Calculations on Pb6TeSe3Br4 in P1, No. 1 with optPBE-vdW yield a hole mass (harmonic mean over directions) of 0.457 m_e.
With r2SCAN+D3(BJ), we obtain for the point defect V_Se^{0} (site 2 of 10) in Ta2Nb2MoSe10 in R3m, No. 160 (45-atom cell, μi = μi(pure element)) a formation energy of 2.55 eV.
With PBEsol+DMFT, we obtain for Fe2Ir3Zn in P4/mmm, No. 123 a largest lasting moment of a d shell in the paramagnet of 1.250 μB, a largest instantaneous moment of a d shell of 2.143 μB and a mass enhancement of the quasiparticles of 2.159.
Calculations on BeAg2SnSe4 in I-4, No. 82 with PET-OMat-S (machine-learned potential) yield an elastic constant C44 of 22.36 GPa, a Poisson's ratio (Hill average) of 0.344, a longitudinal speed of sound in a polycrystal of 3.669 km/s, a transverse speed of sound in a polycrystal of 1.790 km/s and an elastic Debye temperature of 204.3 K.
Calculations on the (0001) facet of V2Mo2Al3 in R-3m, No. 166 (18.4 Å thick layer) with HSE06 (remark: doubtful: it includes the strain energy of another functional's geometry) yield a surface energy of 2.32 J/m².
With r2SCAN+rVV10, we obtain for the (10-10) surface of CoGa2Al6 in P-62m (11.8 Å film) a surface energy of 1.14 J/m².
Calculations on the point defect Mg_Pt^{0} (next to 4 Mg and 8 Pt) in MgPt2 in I41/amd, No. 141 (24-site supercell) with HISS yield a density of states within about 0.4 eV of the Fermi level of 0.287 states/eV per atom.
With HSE06, we obtain for a (010) thin film of BeZnS2 (approx. thickness: 7 Å, orientation: {110} (parent cubic basis), substitution: Te for outermost S) an electron affinity of 2.90 eV.